First-principles data

| crystal | space group | system | theory | remark | surface energy per unit area [J m-2] |
|---|---|---|---|---|---|
| trigonal Cu3Al (11-20) | P3m1 | 6.6 Å film | HISS | doubtful: it includes the strain energy of another functional's geometry | 1.32 |